MACE-MPA-0 (machine-learned potential) gives H2TaNbO6 (R3) (remark: without LO-TO splitting) an ω_max(Γ) of 1251 1/cm. In experiments on AlN (F-43m), the band gap is 5.34 eV (zinc blende, indirect). revPBE+D3(BJ) gives zinc-blende AlN a theoretical band gap of 3.4 eV. DFT-PBE predicts that Ruddlesden-Popper Ba2ZrO4 (I4/mmm) (-3% uniaxial strain along [110]) has an E_strain of 7.785 meV per atom and a longitudinal stress in uniaxial tension (+) or compression (−) of -4.785 GPa. DFT (r2SCAN) gives orthorhombic N3 Nb1 Ta1 Zr1 (Imm2, #44) (biaxial ε∥ = -1.2%, (001) plane) a D(E) averaged from about 0.2 eV below to about 0.2 eV above EF of 0.305 states/eV per atom, an E_strain of 5.319 meV per atom and a half-trace of the in-plane stress tensor (compression negative) of -6.300 GPa.